DFT results

At the a collision-limit estimate on ωB97M(2)//PBE0-D3(BJ) level, the gas-phase reaction ZnMe(hfac) → ZnMe + hfac (hfac: hexafluoroacetylacetonato) (remark: not checked against measurements) shows an upper limit of log10 k∞ (k∞ in s⁻¹) at 200 °C of -29.3, an upper limit of log10 k∞ (k∞ in s⁻¹) at 300 °C of -20.8 and an upper limit of log10 k∞ (k∞ in s⁻¹) at 400 °C of -14.8.

At the a collision-limit estimate on CCSD(T)//PBE0-D3(BJ) level, the gas-phase reaction AlCl2(NHtBu) → AlCl2 + NHtBu (remark: not checked against measurements) shows an upper limit of log10 k∞ (k∞ in s⁻¹) at 200 °C of -26.6, an upper limit of log10 k∞ (k∞ in s⁻¹) at 300 °C of -18.4 and an upper limit of log10 k∞ (k∞ in s⁻¹) at 400 °C of -12.7.

At the a collision-limit estimate on CCSD(T)//PBE0-D3(BJ) level, the gas-phase reaction SnI → Sn + I (remark: not checked against measurements; spin-orbit coupling is treated only roughly) shows an upper limit of log10 k∞ (k∞ in s⁻¹) at 200 °C of -13.5, an upper limit of log10 k∞ (k∞ in s⁻¹) at 300 °C of -8.8 and an upper limit of log10 k∞ (k∞ in s⁻¹) at 400 °C of -5.4.

According to a collision-limit estimate on CCSD(T)//PBE0-D3(BJ), the gas-phase reaction VOF3 → VOF2 + F (remark: not checked against measurements) has an upper limit of log10 k∞ (k∞ in s⁻¹) at 200 °C of -34.8, an upper limit of log10 k∞ (k∞ in s⁻¹) at 300 °C of -25.6 and an upper limit of log10 k∞ (k∞ in s⁻¹) at 400 °C of -19.2.

According to a collision-limit estimate on PBE0-D3(BJ), the gas-phase reaction Zr(OMe)4(OMe2) → Zr(OMe)4 + Me2O (remark: not checked against measurements; at the collision or kT/h limit) has an upper limit of log10 k∞ (k∞ in s⁻¹) at 200 °C of 13.0 and an upper limit of log10 k∞ (k∞ in s⁻¹) at 300 °C of 13.1.

At the a collision-limit estimate on PBE0-D3(BJ) level, the gas-phase reaction Sn(NMe2)2(OiPr)2 → Sn(NMe2)2(OiPr) + OiPr (remark: not checked against measurements) shows an upper limit of log10 k∞ (k∞ in s⁻¹) at 200 °C of -11.8, an upper limit of log10 k∞ (k∞ in s⁻¹) at 300 °C of -6.1 and an upper limit of log10 k∞ (k∞ in s⁻¹) at 400 °C of -2.1.

According to a collision-limit estimate on PBE0-D3(BJ), the gas-phase reaction Li(triaz) → Li + triaz (triaz: 1,3-diisopropyltriazenido) (remark: not checked against measurements) has an upper limit of log10 k∞ (k∞ in s⁻¹) at 200 °C of -20.6, an upper limit of log10 k∞ (k∞ in s⁻¹) at 300 °C of -14.0 and an upper limit of log10 k∞ (k∞ in s⁻¹) at 400 °C of -9.4.

At the a collision-limit estimate on PBE0-D3(BJ) level, the gas-phase reaction AlCl2(OiPr) → AlCl2 + OiPr (remark: not checked against measurements) shows an upper limit of log10 k∞ (k∞ in s⁻¹) at 200 °C of -30.1, an upper limit of log10 k∞ (k∞ in s⁻¹) at 300 °C of -21.4 and an upper limit of log10 k∞ (k∞ in s⁻¹) at 400 °C of -15.2.

According to a collision-limit estimate on CCSD(T)//PBE0-D3(BJ), the gas-phase reaction SiMe3(nPr) → SiMe3 + nPr (remark: not checked against measurements) has an upper limit of log10 k∞ (k∞ in s⁻¹) at 200 °C of -21.0, an upper limit of log10 k∞ (k∞ in s⁻¹) at 300 °C of -13.8 and an upper limit of log10 k∞ (k∞ in s⁻¹) at 400 °C of -8.8.

According to a collision-limit estimate on CCSD(T)//PBE0-D3(BJ), the gas-phase reaction [Ta(NH2)5]2 → 2 Ta(NH2)5 (remark: not checked against measurements) has an upper limit of log10 k∞ (k∞ in s⁻¹) at 200 °C of 4.7, an upper limit of log10 k∞ (k∞ in s⁻¹) at 300 °C of 7.6 and an upper limit of log10 k∞ (k∞ in s⁻¹) at 400 °C of 9.6.

At the a collision-limit estimate on PBE0-D3(BJ) level, the gas-phase reaction ZrCp2(OEt)2 → ZrCp2(OEt) + OEt (remark: not checked against measurements) shows an upper limit of log10 k∞ (k∞ in s⁻¹) at 200 °C of -20.0, an upper limit of log10 k∞ (k∞ in s⁻¹) at 300 °C of -12.8 and an upper limit of log10 k∞ (k∞ in s⁻¹) at 400 °C of -7.8.

According to a collision-limit estimate on r2SCAN-D4//PBE0-D3(BJ), the gas-phase reaction Ru(CO)4(N2) → Ru(CO)4 + N2 (remark: not checked against measurements) has an upper limit of log10 k∞ (k∞ in s⁻¹) at 200 °C of 12.4.

At the a collision-limit estimate on r2SCAN-D4//PBE0-D3(BJ) level, the gas-phase reaction MoF2 → MoF + F (remark: not checked against measurements) shows an upper limit of log10 k∞ (k∞ in s⁻¹) at 200 °C of -40.2, an upper limit of log10 k∞ (k∞ in s⁻¹) at 300 °C of -30.4 and an upper limit of log10 k∞ (k∞ in s⁻¹) at 400 °C of -23.5.

According to a collision-limit estimate on ωB97M-V//PBE0-D3(BJ), the gas-phase reaction HfFCl3 → HfCl3 + F (remark: not checked against measurements) has an upper limit of log10 k∞ (k∞ in s⁻¹) at 200 °C of -55.6, an upper limit of log10 k∞ (k∞ in s⁻¹) at 300 °C of -43.0 and an upper limit of log10 k∞ (k∞ in s⁻¹) at 400 °C of -34.2.

At the a collision-limit estimate on CCSD(T)//PBE0-D3(BJ) level, the gas-phase reaction WOCl4(NCMe) → WOCl4 + MeCN (NCMe: acetonitrile) (remark: not checked against measurements) shows an upper limit of log10 k∞ (k∞ in s⁻¹) at 200 °C of 9.6, an upper limit of log10 k∞ (k∞ in s⁻¹) at 300 °C of 10.9 and an upper limit of log10 k∞ (k∞ in s⁻¹) at 400 °C of 11.7.

According to a collision-limit estimate on ωB97M(2)//PBE0-D3(BJ), the gas-phase reaction InH3(CO) → InH3 + CO (remark: not checked against measurements) has an upper limit of log10 k∞ (k∞ in s⁻¹) at 200 °C of 13.0.